DFT results

Crystal; Space group; System; Theory; Remark; Result; expt.
Cs4PdNiBi4; C2/m; -; PET-OMat-S (machine-learned potential); -; volume 42.5 Å³ per atom; -
KO3Br; R3m; -3% biaxial strain in the (0001) plane; HSE06@PBE; -; calculated band gap 5.22 eV; -
HfSSe; R3m; +2% uniaxial strain along [1-100]; PET-MAD-S 1.6 (machine-learned potential); -; volume 24.7 Å³ per atom; -
beta-Sn3N4; -; -; HSE06@PBE; -; calculated smallest direct gap 1.313 eV; Sn3N4 (γ, spinel, Fd-3m): band gap 1.6 eV (direct, approximate)
TiSiC2; P63mc; -; PBE; -; lowest optical phonon at the zone centre (negative if imaginary) 101.7 cm⁻¹; -
TaMnCoAl; F-43m; +0.75% uniaxial strain along [110]; PW91; doubtful: the gap is so narrow that the bands may be crossed or inverted; calculated band gap 0.12 eV; -
Ge5SiN8; I-4; -1.5% biaxial strain in the (001) plane; PBE; doubtful; energy relative to the unstrained cell 4.105 meV/atom; -
BaSr2Co3O6; C2; -; revPBE; -; volume 16.0 Å³ per atom; -